DFT results

Mn6ZrGe6 (space group P6/mmm, no. 191), (10-11) face, film thickness 3.8 Å
functional: DFT-r2SCAN
remark: doubtful
E_surf: 1.27 J/m^2

Nb4Ru5Zn (space group P4/mmm), (110) surface, 8.9 Å film
functional: vdW-DF2
remark: doubtful: it includes the strain energy of another functional's geometry
E_surf: 1.45 J/m^2

PtRh3 (space group P6_3/mmc, no. 194), (0001) face, film thickness 4.4 Å
functional: rev-vdW-DF2
remark: doubtful: it includes the strain energy of another functional's geometry
E_surf: 2.12 J/m^2

AlGaHf (space group P4/nmm, no. 129), (001) face, film thickness 20.9 Å
functional: r2SCAN+D3(BJ)-ATM
E_surf: 1.86 J/m^2